r²SCAN run on Ag2Hg2SiTeS4 (P2_1) finished: magnetic moment = 0.00 μB per atom
HSE06 run on MgAu2TiO4 (C2/m) finished: magnetic moment = 0.00 μB per atom
r²SCAN run on VFe2Zn (Fm-3m) finished: magnetic moment = 0.89 μB per atom
r2SCAN+rVV10 run on orthorhombic GeS2 (Fdd2) finished: magnetic moment = 0.00 μB per atom
r²SCAN run on Ni2SnTe2Se (P2_1) finished: magnetic moment = 0.00 μB per atom
r²SCAN run on Y4ON3 (P4/mmm) finished: magnetic moment = 0.00 μB per atom
r²SCAN run on Li2LaPt3 (P6/mmm) finished: magnetic moment = 0.00 μB per atom
HSE06 run on In2(CN2)3 (R-3c) finished: magnetic moment = 0.00 μB per atom
r²SCAN run on ZnMnTeO6 (P312) finished: magnetic moment = 0.00 μB per atom
r2SCAN+rVV10 run on Hg5(SO4)S4 (I-4) finished: magnetic moment = 0.00 μB per atom
r2SCAN+rVV10 run on MgGeO3 ilmenite finished: magnetic moment = 0.00 μB per atom
HSE06 run on Na2MgGeO4 (C222_1) finished: magnetic moment = 0.00 μB per atom
HSE06 run on Ba2Si3O8 (P2_1/c) finished: magnetic moment = 0.00 μB per atom
r²SCAN run on IrIn3 (P4_2/mnm) finished: magnetic moment = 0.00 μB per atom
r2SCAN+rVV10 run on SrMgTe2 (Pnma) finished: magnetic moment = 0.00 μB per atom
r²SCAN run on Hg6SnAs2S2F6 (P3m1) finished: magnetic moment = 0.00 μB per atom
r²SCAN run on CoSbS3 (R-3) finished: magnetic moment = 0.00 μB per atom
r²SCAN run on Ta2NbRe2 (I4/mmm) finished: magnetic moment = 0.00 μB per atom
r²SCAN run on Cu2ZnSe2 (P-4m2) finished: magnetic moment = 0.00 μB per atom
r2SCAN+rVV10 run on ZnIn2As2Te (P3m1) finished: magnetic moment = 0.00 μB per atom
r²SCAN run on Cu2MgGeSe4 (Pmn2_1) finished: magnetic moment = 0.00 μB per atom
optB86b-vdW run on HfNb2Te9 (P21/m) finished: magnetic moment = 0.00 μB per atom
r²SCAN run on In2TiO3 (Pnma) finished: magnetic moment = 0.00 μB per atom
r²SCAN run on Ba4BiSc2O6 (I4/mmm) finished: magnetic moment = 0.00 μB per atom
r²SCAN run on LiCdAl3Si3O12 (P-3) finished: magnetic moment = 0.00 μB per atom
r²SCAN run on K2Tl2V2O7 (P-3m1) finished: magnetic moment = 0.00 μB per atom
r²SCAN run on Cu18Co4Te15 (P4mm) finished: magnetic moment = 0.00 μB per atom
r2SCAN+rVV10 run on Ba2CuSi3 (P6/mmm) finished: magnetic moment = 0.00 μB per atom
r²SCAN run on Cs2MgBr2Cl2 (I4/mmm) finished: magnetic moment = 0.00 μB per atom
r²SCAN run on ScTi5N3 (C2/m) finished: magnetic moment = 0.00 μB per atom
PBEsol run on Nb4SiS4 (I4/mcm) finished: magnetic moment = 0.00 μB per atom
r²SCAN run on Ca2C3 (I-43d) finished: magnetic moment = 0.00 μB per atom